MgV3O4 (I4/mmm)
functional: r2SCAN
calculated band gap Eg: 1.57 eV

GeSi4C5 (Cmc2_1)
functional: HSE06
calculated band gap Eg: 3.22 eV

Ti2ReN (R-3m)
functional: r2SCAN
calculated band gap Eg: 0.00 eV

Ba2SrWO6 (C2/m)
functional: HSE06
calculated band gap Eg: 4.32 eV